[HSE06 band edges on the r2SCAN+rVV10 line-up] MFM capacitor at V = 0 (film: Pca21 HfO2 (111), both electrodes: Ru (0001)), monodomain layer 10 cation planes thick, abrupt junctions, hcp Ru strained to be commensurate with it, P taken as the difference from cubic fluorite (remark: this method missed its lab check): n-type SBH (polarization away from the interface) = 2.48 eV, Φn (P pointing toward the interface) = 2.79 eV, hole barrier height for polarization directed away from the interface = 3.63 eV, hole Schottky barrier height with polarization pointing toward the interface = 3.33 eV
[r2SCAN+rVV10 on rev-vdW-DF2 geometries] bare Pt(111), ordered monolayer of the phosphonic acid C8H19O3P (R-PO(OH)2 → RPO3* + H2, R = octyl) (remark: not checked against measurements; a small difference, which magnifies errors): differential reaction energy per molecule from 3.75 to 4.28 molecules/nm² (negative = favorable) = -1.2 eV, differential reaction energy per molecule from 4.28 to 5.00 molecules/nm² (negative = favorable) = -0.5 eV
[DFT (LDA)] Ca-doped layered hexagonal ZnO (41.7% of cation sites, layers held flat), 0 GPa, Zn28Ca20O48 quasirandom supercell, single configuration (remark: not checked against measurements): unit-cell parameter a = 3.593 Å, c lattice parameter = 4.545 Å
[DFT-HSE06] HfO2 (Pca21), N on O's site next to N on O's site, charge +3, spin 1/2, on the O site with 3 Hf at a mean 2.10 Å and the O site with 4 Hf at a mean 2.18 Å, about C1 symmetry, nucleus: N with 1 N at 1.17 Å and 3 Hf at 2.24 to 2.70 Å, part of the defect and with the most spin (remark: the electron may be partly the host's own): p-orbital spin population in the atom's PAW sphere = 0.305 electrons